crystal, symmetry, functional, density ρ [g/cm^3], nearest-neighbor distance averaged over all atoms [Å], a-axis length [Å], unit-cell edge length c [Å], ⟨d⟩ from the Nb site to its 6 NNs [Å]
SnNbPb₂O₆, No. 123, DFT (PBE), 8.481, 2.206, 4.133, 8.276, 2.037